When Cs5F4I (C2/m, #12) is calculated with HSE06, the mean I-site bond distance (CN = 6) is 3.865 Å.

When I6InK2Tl3 (C2, #5) is calculated with r²SCAN, the mean I-site bond distance (CN = 6) is 3.529 Å.

We ran r²SCAN on I4KRb2Tl (P2/m, #10) and found that its mean I-site bond distance (CN = 6) is 3.620 Å.